Computed values

crystal  space group  system  functional  electron work function [eV]
LaPaTi2N4  Pmmn  (001) surface  DFT-r2SCAN  1.65
AlB2Co5Zr2  P4/mbm  (2 0 1) face  DFT-r2SCAN  4.16
InPt3Sn5  C2/c  (1 0 0) face  DFT-r2SCAN  4.64
S7Sc6  P-3  (0001) face  r2SCAN+rVV10  4.31
PtTe5  P2/m  (1 0 0) face  r2SCAN+rVV10  4.94
O3Zr2  P42/nmc  (1 0 2) face  DFT-r2SCAN  3.61
Al2GaV  I4/mmm  (1 0 1) face  r2SCAN+rVV10  4.55
MgB2C2  Pbcn  (100) surface  DFT-PBEsol  2.74